{"compound": "Ga4Sb3As", "space_group": "I-42m", "system": "Al interstitial (Al_i)", "method": "a hydrogen-like model (on r²SCAN+rVV10's band mass)", "remark": "a hydrogen-like estimate", "donor ionization energy [eV]": 0.00, "deepest defect energy level (above the VBM or below the CBM, whichever is closer) [eV]": 0.00}